Q: What does hybrid DFT (HSE06) give for the (100) surface of ThCuPO [P4/nmm] (7.7 Å thick)?
A: The calculated smallest direct gap is 0.693 eV.

Task: estimate the HLE17 result for the (010) surface of YbBr2 [Pbca] (13.5 Å thick) (remark: 4f levels left out).
Answer: electron affinity 4.64 eV

Q: What does PET-OMAD-S (machine-learned potential) give for Cu4Si2Te5Se [P1]?
A: The transverse speed of sound in a polycrystal is 2.009 km/s and the elastic Debye temperature is 230.5 K.

Task: estimate the DFT (PBEsol) result for the (100) surface of CaB2C2 [I4/mcm] (10.7 Å thick).
Answer: electron affinity 4.05 eV

Q: What does LAK give for a substitutional Br impurity at the S site (next to 4 Cd) in Cd4ZnS5 [I-4] (1 in every 15 substituted)?
A: The calculated widest gap near the Fermi level is 1.988 eV and the calculated gap between filled and empty levels is 0.000 eV.

Q: What does DFT (r2SCAN) give for the (100) surface of WRh4Pt4 [I4/mmm] (8.2 Å film)?
A: The surface energy is 2.54 J/m².

Task: estimate the DFT (r2SCAN) result for the (010) surface of MgSc5N6 [C2/m] (14.2 Å thick).
Answer: work function 4.26 eV

Q: What does PBEsol+DMFT give for Ni substituting for Mn in MnAl [Pm-3m] (1 in 16)?
A: The largest lasting moment of a d shell in the paramagnet is 2.732 μB and the largest instantaneous moment of a d shell is 3.069 μB.